First-principles data

Task: estimate the r²SCAN+SOC result for intermetallic Fe₂NiAu in P4/mmm.
Answer: magneto-crystalline anisotropy energy density K_MCA 2.64 MJ/m³, magnetic anisotropy energy (MAE) 0.29 meV per magnetic atom, magnetic anisotropy field HK 4.3 T, magnetic hardness parameter κ 1.19 and upper bound on (BH)_max 465 kJ/m³